Relaxed structures from a DFT study of a Ge dangling bond (backed by three Ge) near the interface of Al2O3 on Ge(001)

They can include metastable forms and reference structures, such as a clean host or a free molecule. Learned potentials proposed many of the starting structures, and made any amorphous part.

A reaction's end (Al52Ge96H4O90, charge +1, net moment 1 μB), relaxed in r2SCAN:
242
Lattice="11.3521 0 0 0 11.3521 0 0.9681 0.4424 29.8057" pbc="T T T"
O 8.511 8.749 0.075
Ge 10.5 4.723 0.303
Ge 4.96 10.632 0.429
Ge 2.017 1.997 0.549
Ge 4.4 4.243 0.479
Ge 7.488 1.422 0.69
Ge 7.218 7.676 0.712
Ge 0.991 6.418 0.777
Ge 9.889 9.689 0.886
H 7.969 6.413 1.359
Ge 3.316 0.358 1.913
Ge 5.991 2.941 1.925
Ge 0.257 3.14 1.904
Ge 3.066 5.76 1.931
Ge 0.275 8.42 2.041
Ge 5.725 8.916 2.096
Ge 8.807 0.076 2.193
Ge 9.197 5.487 2.27
Ge 1.755 10.099 3.214
Ge 10.331 1.568 3.375
Ge 7.365 4.361 3.423
Ge 4.46 7.211 3.358
Ge 4.653 1.598 3.505
Ge 1.786 4.311 3.462
Ge 10.223 7.231 3.631
Ge 7.372 10.035 3.565
Ge 0.385 0.128 4.778
Ge 8.832 2.929 4.825
Ge 5.967 5.847 4.804
Ge 3.089 8.672 4.778
Ge 5.996 0.141 4.937
Ge 3.185 2.952 4.913
Ge 0.355 5.744 4.891
Ge 8.787 8.638 4.982
Ge 4.531 10.045 6.247
Ge 1.755 1.519 6.284
Ge 7.437 1.548 6.312
Ge 4.584 4.421 6.269
Ge 10.243 4.355 6.263
Ge 1.721 7.239 6.264
Ge 7.367 7.199 6.32
Ge 10.273 10.104 6.252
Ge 8.861 0.137 7.717
Ge 0.307 2.948 7.683
Ge 6 2.991 7.693
Ge 3.155 5.828 7.686
Ge 8.831 5.778 7.688
Ge 0.291 8.646 7.683
Ge 5.95 8.651 7.694
Ge 3.157 11.454 7.702
Ge 4.58 1.542 9.102
Ge 10.259 1.56 9.129
Ge 1.727 4.39 9.092
Ge 7.432 4.376 9.11
Ge 4.554 7.238 9.108
Ge 10.228 7.217 9.114
Ge 1.72 10.052 9.086
Ge 7.399 10.062 9.101
Ge 3.117 2.934 10.517
Ge 8.826 2.96 10.548
Ge 6.008 5.821 10.477
Ge 11.668 5.809 10.542
Ge 3.113 8.64 10.51
Ge 8.8 8.639 10.54
Ge 0.34 11.488 10.509
Ge 6.019 11.507 10.548
Ge 4.583 4.39 11.825
Ge 10.274 4.344 11.949
Ge 4.524 10.075 11.876
Ge 10.247 10.106 11.882
Ge 1.714 1.515 11.998
Ge 7.45 1.554 12.012
Ge 7.364 7.211 11.96
Ge 1.714 7.263 11.97
Ge 5.951 3.032 13.319
Ge 3.191 5.772 13.261
Ge 8.852 5.782 13.328
Ge 5.882 8.667 13.315
Ge 11.633 8.758 13.356
Ge 3.154 11.43 13.405
Ge 8.962 11.508 13.418
Ge 11.58 2.865 13.453
Ge 1.82 4.31 14.641
Ge 7.373 10.085 14.607
Ge 4.665 1.484 14.738
Ge 10.21 7.302 14.695
Ge 7.472 4.329 14.762
Ge 4.482 7.208 14.752
Ge 1.646 10.149 14.907
Ge 10.146 1.63 15.118
Ge 11.777 5.871 15.837
Ge 6.455 0.468 15.995
Ge 6.276 6.06 15.994
Ge 8.573 8.574 16.037
Ge 3.12 2.791 16.106
Ge 2.773 8.354 16.167
Ge 7.887 2.482 16.399
Ge 0.58 0.45 16.58
O 7.479 7.238 16.669
O 1.503 7.053 16.829
H 11.052 5.175 17
O 1.774 1.911 17.087
O 6.371 3.139 17.366
O 9.104 9.51 17.382
H 5.953 11.522 17.396
O 3.581 9.136 17.463
O 3.587 3.552 17.644
O 5.781 5.851 17.717
O 8.697 2.32 18.053
O 11.707 11.006 18.086
O 6.471 9.15 18.187
Al 5.238 4.232 18.399
Al 1.835 3.152 18.574
Al 0.993 6.759 18.598
Al 6.591 7.351 18.558
Al 4.779 9.179 18.69
O 1.685 5.087 18.807
Al 7.041 2.409 18.989
O 11.403 3.059 18.972
Al 8.347 9.372 18.99
O 5.77 1.27 19.203
O 1.27 8.334 19.18
O 10.748 6.208 19.325
O 8.136 7.576 19.387
Al 11.693 9.782 19.389
Al 9.863 2.219 19.536
O 5.05 7.679 19.574
O 6.593 3.953 19.717
O 4.357 4.782 19.826
O 10.058 9.165 19.834
O 4.447 10.398 19.923
Al 11.192 4.579 20.032
O 7.696 10.657 20.042
O 2.488 3.008 20.22
Al 6.012 11.294 20.219
O 8.099 1.89 20.348
Al 2.703 4.925 20.338
Al 9.783 7.435 20.327
O 10.253 0.693 20.544
O 9.761 3.738 20.677
O 1.349 10.701 20.692
Al 5.617 4.425 21.136
O 2.948 6.577 21.081
Al 3.087 10.479 21.087
O 1.053 4.965 21.282
Al 4.519 7.5 21.269
Al 8.536 11.662 21.349
Al 11.608 0.444 21.648
Al 8.405 3.118 21.612
O 5.647 6.125 21.692
O 11.164 7.38 21.712
O 8.771 6.972 21.811
Al 2.713 2.388 21.868
Al 1.391 6.615 21.928
O 3.439 0.653 22.016
O 3.502 8.994 22.001
O 6.255 11.528 21.99
O 4.559 3.295 22.055
O 6.235 8.514 22.1
O 0.951 1.901 22.314
O 7.25 4.206 22.332
Al 7.067 6.979 22.272
O 8.812 1.668 22.572
O 8.49 10.336 22.672
Al 4.898 0.605 23.064
Al 10.034 7.102 23.05
Al 6.75 9.868 23.106
O 11.26 10.89 23.149
O 2.562 3.255 23.488
O 1.711 6.707 23.59
Al 4.283 3.461 23.804
Al 3.838 9.072 23.758
O 7.385 6.435 23.94
O 5.102 10.379 23.867
Al 0.883 2.697 24.042
Al 9.749 10.252 23.967
Al 7.1 4.583 24.094
O 10.376 5.786 24.229
O 10.004 8.459 24.167
O 4.813 1.833 24.315
Al 8.854 1.837 24.283
O 10.28 2.9 24.426
O 4.42 7.596 24.369
O 5.291 4.772 24.514
O 7.362 2.762 24.577
O 2.578 10.017 24.645
Al 1.038 10.911 24.55
Al 12.124 5.918 24.723
O 7.127 9.118 24.828
O 1.306 1.233 25.043
O 9.015 11.571 24.993
O 0.87 4.236 25.181
Al 9.919 4.405 25.394
Al 4.878 6.335 25.418
Al 7.626 7.462 25.357
O 11.212 10.069 25.581
O 8.14 4.719 25.674
Al 10.726 8.255 25.922
Al 5.155 1.481 26.058
O 12.017 6.974 26.142
O 6.562 0.392 26.179
Al 7.287 3.248 26.335
Al 6.403 9.985 26.256
O 6.315 6.88 26.446
O 9.041 7.627 26.382
Al 3.239 10.143 26.373
O 3.71 0.578 26.464
Al 2.107 1.435 26.74
O 2.756 3.087 26.654
O 3.762 5.87 26.717
Al 8.382 11.685 26.728
O 5.631 2.998 26.823
O 8.488 2.152 26.934
Al 0.903 3.831 26.954
O 10.442 4.049 27.046
O 2.747 8.508 26.975
O 4.874 9.602 26.967
O 1.683 10.975 27.237
Al 2.14 6.829 27.271
O 7.905 9.971 27.304
Al 11.254 10.573 27.434
O 11.93 2.16 27.487
Al 3.48 4.326 27.606
O 10.7 8.904 27.645
O 9.973 11.744 27.575
Al 10.132 2.276 27.762
O 1.772 5.074 27.872
Al 8.971 8.667 27.878
Al 6.33 6.823 28.24
Al 3.84 8.609 28.466
O 7.919 7.532 28.84
O 6.244 5.195 28.871
H 5.566 10.487 28.896
O 2.593 1.372 29.03
O 2.526 7.319 28.979
Al 2.118 11.054 29.006
O 5.214 7.779 29.086
O 11.753 10.783 29.312
O 9.616 2.593 29.438
O 3.965 3.772 29.373
O 3.282 9.935 29.474
O 7.318 0.736 29.696
